Simulation summary

With EAM (force field), we obtain for tetragonal WPd4 (space group I4/m, no. 87) an elastic stiffness coefficient c44 of 58.98 GPa, a νH of 0.397, a longitudinal acoustic velocity (polycrystalline average) of 3.981 km/s, a transverse wave speed cT in a polycrystalline solid of 1.647 km/s and an elastic Debye temperature θD of 222.3 K.
With PET-OMat-S (machine-learned potential), we obtain for rhombohedral Zr5Al2Ge3 (space group R-3m, no. 166) an elastic stiffness coefficient c44 of 68.32 GPa, a νH of 0.355, a longitudinal acoustic velocity (polycrystalline average) of 4.792 km/s, a transverse wave speed cT in a polycrystalline solid of 2.270 km/s and an elastic Debye temperature θD of 273.7 K.
Calculations on trigonal HfWNbC3 (space group P3m1, no. 156) with MACE-MPA-0 (machine-learned potential) yield an elastic stiffness coefficient c44 of 207.2 GPa, a νH of 0.281, a longitudinal acoustic velocity (polycrystalline average) of 6.847 km/s, a transverse wave speed cT in a polycrystalline solid of 3.782 km/s and an elastic Debye temperature θD of 558.5 K.
With PET-OMat-S (machine-learned potential), we obtain for tetragonal Sc3Ir2Zn (space group P4/mmm, no. 123) (fixed Sc3Co2Zn cell) an elastic stiffness coefficient c44 of 97.06 GPa, a νH of 0.294, a longitudinal acoustic velocity (polycrystalline average) of 5.123 km/s, a transverse wave speed cT in a polycrystalline solid of 2.767 km/s and an elastic Debye temperature θD of 361.7 K.
With MACE-MPA-0 (machine-learned potential), we obtain for rhombohedral bismuthyl fluoride (BiOF) (space group R-3m, no. 166) an elastic stiffness coefficient c44 of 26.19 GPa, a νH of 0.270, a longitudinal acoustic velocity (polycrystalline average) of 3.282 km/s, a transverse wave speed cT in a polycrystalline solid of 1.842 km/s and an elastic Debye temperature θD of 241.4 K.
Calculations on chalcopyrite CuTlTe2 with SevenNet-0 (machine-learned potential) yield an elastic stiffness coefficient c44 of 12.29 GPa, a νH of 0.409, a longitudinal acoustic velocity (polycrystalline average) of 2.964 km/s, a transverse wave speed cT in a polycrystalline solid of 1.164 km/s and an elastic Debye temperature θD of 123.3 K.
Calculations on tetragonal CdGa2PbAs4 (space group I-42m, no. 121) with DFT (PBEsol) yield an elastic stiffness coefficient c44 of 36.69 GPa, a νH of 0.296, a longitudinal acoustic velocity (polycrystalline average) of 3.982 km/s, a transverse wave speed cT in a polycrystalline solid of 2.145 km/s and an elastic Debye temperature θD of 240.6 K.
With SevenNet-0+D3(BJ) (machine-learned potential), we obtain for rhombohedral Sr2TeI2 (space group R-3m, no. 166) an elastic stiffness coefficient c44 of 6.94 GPa and a νH of 0.298.